Computed values

| crystal | symmetry | case | theory | remark | result |
|---|---|---|---|---|---|
| TlAs | #216 | - | r2SCAN | doubtful: it includes the strain energy of another functional's geometry | E_form 0.1 eV/atom |
| ordered Ta0.5Nb0.5C | #166 | neutral carbon vacancy (V_C), 28-atom supercell, referenced to the pure elements | PET-MAD-S 1.6 (machine-learned potential) | - | energy of formation 0.4 eV |